Simulation summary

rev-vdW-DF2 run on adsorbate-free anatase TiO2(101), ordered monolayer of the amine C6H7N (R-NH2 → RNH2*, R = phenyl) (remark: not checked against measurements; a small difference, which magnifies errors) finished: ΔE per added molecule (2.58 → 3.45 molecules/nm², ΔE < 0 favorable) = -1.2 eV, ΔE per added molecule (3.45 → 5.17 molecules/nm², ΔE < 0 favorable) = -0.3 eV
HSE06 on r²SCAN geometries run on amorphous InGaZnO_x (In/Ga/Zn molar ratio 2/3/1), Zn atom (bonded to 4 O at 1.90 to 2.09 Å), defect-free, quenched sample 1 (remark: such values missed their lab check; a learned potential made the glass) finished: ⁶⁷Zn quadrupole coupling constant (C_Q) = 26.1 MHz
BEEF-vdW on rev-vdW-DF2 geometries run on bare Cu(111), ordered monolayer of the thiol C18H38S (R-SH → RS* + ½ H2, R = octadecyl), 5.21 molecules per nm², 2 per cell (remark: not checked against measurements) finished: work function of the bare surface = 4.99 eV
r²SCAN run on TiSi2 (Cmcm), C on Si's site, the 4c Si site whose nearest neighbor is Si at 2.38 Å (remark: not checked against measurements) finished: relative formation energy of C (most stable site = 0) under extreme Ti-rich conditions, at which a native defect forms at no energy cost = 0.00 eV, relative formation energy of C (most stable site = 0) under extreme Si-rich conditions, at which a native defect forms at no energy cost = 0.73 eV, relative formation energy of C (most stable site = 0) at chemical potentials midway between the two limits = 0.00 eV
ωB97M-V//ωB97X-D3(BJ) run on fragmentation of a free NiCl molecule into atomic nickel and the Cl⁻ anion upon electron capture (remark: not checked against measurements; the double hybrid and the other functionals disagree; an electronic state is unsure) finished: thermochemical threshold at 0 K = 0.41 eV
r²SCAN run on rhombohedral IGZO (R3m, #160), ordered model finished: nearest-neighbor Zn–O distance = 1.97 Å, bond-stretching force constant k between Zn and its nearest O neighbor = 5.5 eV/Å², distance from Zn to each of its 2nd to 4th closest O neighbours = 2.00 Å, k_stretch(Zn–O) for the 2nd–4th closest O atoms to Zn = 4.9 eV/Å², d(Zn–O) for the 5th nearest O atom = 2.52 Å, bond-stretching force constant k between Zn and its 5th closest O atom = -0.7 eV/Å²
rev-vdW-DF2 run on cyclo[C(CH2CH)CH(O)CHCHCHCH] adsorbed on Ru(10-11) finished: shortest C-Ru distance (adsorbate C, surface Ru) = 2.05 Å, shortest O-Ru distance (adsorbate O, surface Ru) = 2.08 Å, d_max(C-C) within the adsorbate = 1.53 Å, intra-adsorbate C–O bond length = 1.46 Å
rev-vdW-DF2//r²SCAN+rVV10 run on uncovered GaN (10-10) crystal face, etch step *NH2 + *NH → *N + NH3(g) (NH3 forming from NH2 and a neighbouring NH; once the site has reacted with 3 HCl), 0.99 nm² cell (remark: not checked against measurements; may include halogens' moves to other cations; other bonds change too; the initial surface may have a lower form) finished: reaction energy (to the separated products, at the best site found) = 2.87 eV
LC-ωPBE-D3(BJ)/SMD//B3LYP-D4 with no outer waters run on the aqueous equilibrium [Sb(OH)3] + H3PO4 + H2O ⇌ [Sb(H2PO4)(OH)2(H2O)2], ligand, in any protonation state: phosphate (remark: not checked against measurements, and ωB97M-V/SMD's mean absolute error on binding constants is 8.1 log units) finished: decadic logarithm of Keq at 25 °C = 1.2
optB88-vdW//rev-vdW-DF2 run on orthorhombic Zr2P (Cmmm, #65) (remark: not checked against measurements) finished: formation enthalpy at 298 K including harmonic vibrational contributions, with solid Zr and black phosphorus as reference states = -1.105 eV atom⁻¹
transition-state theory on optB88-vdW//r²SCAN+rVV10 run on non-crystalline HfO2 with 6.7 surface OH groups per square nanometer, (cyclopentadienyl)tris(dimethylamido)hafnium adsorbed on a full inhibitor layer of trimethoxy(propyl)silane (bound by Si(nPr)(OMe)3 + H* → SiC5H13O2* + CH4O; 2.5 per nm²), 1.19 nm² cell (remark: not checked against measurements; one patch of a glass that a learned potential made; with estimated vibrations) finished: log10 of the rate constant for non-dissociative desorption in s⁻¹ at 150 °C = 9.4, log10 of the rate constant for non-dissociative desorption in s⁻¹ at 250 °C = 11.3, log10 of the rate constant for non-dissociative desorption in s⁻¹ at 350 °C = 12.5
rev-vdW-DF2//r²SCAN+rVV10 run on amorphous Al2O3 with 7.2 OH per nm², reaction O-H* + WCl5 → O-WCl4* + HCl at a full inhibitor layer of aniline (bound by aniline + OH* → C6H6N* + H2O; 4.5 per nm²), 1.11 nm² cell (remark: not checked against measurements; from a constrained structure, not a true saddle; one patch of a glass that a learned potential made; the slab has a lower form) finished: transition-state energy relative to the separated reactants = 2.70 eV, activation energy from the adsorbed state = 3.12 eV, transition-state destabilization by the inhibitor (positive if raised), inhibited minus uninhibited surface at their respective best sites = 3.91 eV
ωB97M-V//ωB97X-D3(BJ) run on gas-phase dissociation Hf(SH)3⁻ (rearranged) → Hf(SH)2 + SH⁻ (remark: not checked against measurements) finished: fragmentation energy at 0 K = 5.07 eV
rev-vdW-DF2 run on β-Si3N4(0001) surface with 6.0 OH/nm² and 6.0 NH/nm², ordered monolayer of the aminosilane C6H17NSi (O-H* + R-SiMe2(NMe2) → O-SiMe2R* + HNMe2, R = ethyl), 2 molecules per nm², 1 per cell (remark: this kind of calculation missed its lab check) finished: monolayer thickness (top atom of the uncoated surface to top atom of the molecules, excluding H) = 3.5 Å
RPBE//r²SCAN+rVV10 run on initially bare Mo(100), after adsorbing 2.5 F per nm², reaction 1/2 F2(g) → F(surface), 0.79 nm² cell (remark: r2SCAN+rVV10 missed its lab check; a rebuilt layer, which a real surface needn't reach; r2SCAN+rVV10's magnetism here may be an artefact) finished: mean ΔE_rxn from zero up to this coverage = -4.01 eV, coverage-averaged reaction energy, 1.3 nm⁻² → this coverage = -3.94 eV
optB88-vdW//rev-vdW-DF2 run on NiI adsorbed on Ni-terminated δ-Ni2Si(100) (axes b < a < c) (remark: the same calculation in rev-vdW-DF2 missed its lab check) finished: ΔEf (vs. Ni(s), HI(g), H2(g)) = -2.12 eV
PBEsol run on titanium-doped tetragonal-phase ZrO2 (P42/nmc), doping level 6.25% of cation sites, clamped to the polar phase's (111) plane at +3% biaxial strain, in its own lowest orientation, one quasi-random Zr30Ti2O64 cell (remark: not checked against measurements; the tetragonal cell is distorted, and is tetragonal only on average) finished: calculated band gap (counting any defect levels) = 3.41 eV
r²SCAN+rVV10 run on Rh self-diffusion along the coincidence interface of Rh(111) with two sheets of graphene, matched at 13:16 surface cells, rotated by 13.9°, graphene strained by -1.6% and -1.6% (remark: the same calculation in r2SCAN missed its lab check; an idealized interface) finished: Rh vacancy migration energy along [-101] = 1.46 eV, Rh vacancy migration energy along [1-21] = 1.46 eV, activation energy for Rh self-interstitial migration along [-101] = 0.86 eV, activation energy for Rh self-interstitial migration along [1-21] = 0.86 eV
r²SCAN+rVV10 run on NF3 adsorbed on the hydrogen-terminated Si0.5Ge0.5(100) surface with a (2×1) dimer reconstruction and a single H on each dimer atom, coverage 0.82 per nm², reacted: split into NF2 (on Ge) and F (on Si), 1 F-N bond opened (remark: not checked against measurements; one random arrangement of the alloy; other products may be lower) finished: adsorption energy with surface reaction, referenced to the gas-phase molecule (exothermic negative) = -2.90 eV
PBEsol run on perovskite cell of 8 SrTiO3 units with 2 of its strontium atoms replaced by calcium, one quasi-random cell, stress-free, space group Pmm2, pseudocubic axes a ≤ b ≤ c (remark: not checked against measurements; the perovskite cell's tilts and polarity may come from its cation order; the cell is polar, so this may be a frozen ferroelectric's response; omits the quantum motion that keeps real SrTiO3 non-polar; includes local shifts around the defects) finished: ionic polarization calculated from formal charges = 18.5 μC/cm²
r²SCAN-D4/SMD//B3LYP-D4 run on the aqueous cleavage of the Si-N bond of Si(NH2)F2-NH2 (a cluster model of silicon nitride) by HF with H3O⁺, 3 further explicit waters, etchant at 1 mol/L, its parts already together, associative path (remark: this method missed its lab check; the change with temperature is unreliable; ωB97M-V's Si-N barriers are far below those from measured etch rates) finished: lg(k/s⁻¹) per bond from Eyring theory at 80 °C and c(preassociated etchant) = 1 mol/L = 2.1
HSE06 on r²SCAN geometries run on amorphous InGaZnO_x (In/Ga/Zn molar ratio 1/1/2), Ga atom (bonded to 4 O at 1.85 to 1.90 Å), defect-free, quenched sample 6 (remark: such values missed their lab check; a learned potential made the glass) finished: ⁷¹Ga NMR quadrupolar coupling parameter C_Q = 32.4 MHz
HSE06 run on triclinic hafnium zirconate (P-1, #2), tungsten-for-hafnium substitution, an ordered alloy (remark: spin-orbit coupling matters here, and is left out; less sure for a partly filled d or f shell; a charge may not be stable; the carriers may be the host's own; the host's gap may be too narrow) finished: (1−/2−) charge transition level above the VBM = 5.44 eV, (1−/2−) charge transition level below the CBM = 0.00 eV
HSE06 run on Na3B20 (Cmmm), r2SCAN structure, axes c < a < b finished: ⟨vF⟩ = 7.53 ×10⁵ m/s